formula; space group; system; observed; theory; result
KBi2CuS4; Cmc2_1; -; -; DFT-r2SCAN; "ρ_calc 5.41 g/cm³; E_hull (compound itself excluded from the hull) 1 meV per atom; cohesive energy (E_coh) 3.29 eV atom⁻¹"
silver metasilicate; P2_12_12_1; -; -; r2SCAN+rVV10; computed E_gap 0.98 eV
Sc5Si2Te; I4/mcm; -; -; r2SCAN+rVV10; volume per atom 20.5 A^3/atom
ScHfSi2(001) surface; Amm2; -; -; the study of adsorption in HSE06+D4 (starting from r2SCAN's structures); oxygen adsorption energy E_ads at the HSE06-D4 level -1.68 eV
Ga35BSe36; P3m1; -; -; HSE06+D3; "computed band-gap energy (incl. SOC) 1.71 eV; ρ_calc 5.22 g/cm³; E_hull (compound itself excluded from the hull) 15 meV per atom"
NiAgSn2; P-3m1; -; -; DFT-r2SCAN; net spin moment 0.00 μB per atom
PbCu3Ni4V16O48; C2; -; -; DFT-r2SCAN; "elastic shear modulus 31 GPa; Young's modulus (Y) 80 GPa"
rhombohedral Y2Fe17; R-3m; (10-11) surface; -; DFT-r2SCAN; E_surf 1.90 J m⁻²
Rb24Pb7AsF48; P1; -; -; DFT-r2SCAN; volume per atom 20.1 A^3/atom
Sc4Ti3SnO14; R-3m; -; -; DFT-r2SCAN; computed E_gap 3.09 eV
CaLaCrTiO6; Pc; -; -; r2SCAN+U; "maximum atomic magnetic moment μ_max 2.37 μ_B; saturation magnetization 0.00 T; min(E_non-FM) − EFM -11 meV per magnetic atom"
tetragonal barium tungstate; -; -; thermal conductivity 3 W/(m K) (tetragonal); Slack's formula on r2SCAN's elastic constants; lattice thermal conductivity at 300 K from the Slack model 1.6 W/(m K)
CuMgO2; C2/m; (10-1) surface; -; r2SCAN+rVV10; ionization potential 5.02 eV
kesterite Ag2ZnSiS4; -; -; -; derived from HSE06+D3, and from the study of doping limits (r2SCAN, against HSE06's band edges); doping-limit window width 1.52 eV
La4SiO2; Cmcm; -; -; DFT-r2SCAN; "elastic shear modulus 42 GPa; Young's modulus (Y) 107 GPa"
HfPdCu; I4mm; -; -; DFT-r2SCAN; net spin moment 0.00 μB per atom
Fe2NiPt4Cu; P4mm; -; -; DFT-r2SCAN; net spin moment 1.09 μB per atom
Zn(IO3)(OH); Cc; -; -; DFT-HSE06; computed E_gap 4.97 eV
La2BiO2; I4/mmm; -; -; DFT-r2SCAN; "ρ_calc 7.28 g/cm³; E_hull (compound itself excluded from the hull) -101 meV per atom; cohesive energy (E_coh) 6.09 eV atom⁻¹; density of states at the Fermi energy 0.15 per eV per atom"
dicalcium aluminate; Ima2; -; -; DFT-r2SCAN; r2SCAN high-frequency relative permittivity 3.21
VCl3·6H2O; P2_1/c; -; -; r2SCAN+rVV10; volume per atom 10.4 A^3/atom
Y8ZrN6; R-3; -; -; r2SCAN+rVV10; "elastic shear modulus 57 GPa; Young's modulus (Y) 145 GPa"
Ag2GeS3; Cmc2_1; Mn at the Ge position (MnGe); -; r2SCAN, against HSE06's band edges; "acceptor CTL w.r.t. VBM 0.75 eV; deepest defect level measured from the nearest band edge 0.75 eV; defect PL peak position 0.77 eV; classical capture barrier height in the configuration coordinate diagram 1.29 eV"
ScFeGa5; P4/mmm; -; -; DFT-r2SCAN; "ρ_calc 6.58 g/cm³; E_hull (compound itself excluded from the hull) -12 meV per atom; cohesive energy (E_coh) 3.63 eV atom⁻¹; density of states at the Fermi energy 0.26 per eV per atom"